Calculated properties

Calculations on Cu8Ga in I4/mmm (+2% uniaxial strain along [001]) with DFT (r2SCAN) yield an a-axis length of 7.565 Å, a lattice parameter c of 3.720 Å, a mass per unit volume of 9.017 g/cc, an avg. NN distance rNN of 2.506 Å, a shortest bond length from Cu to its first coordination sphere of 2.493 Å and a maximum first-shell Cu–neighbour separation r_max of 2.587 Å.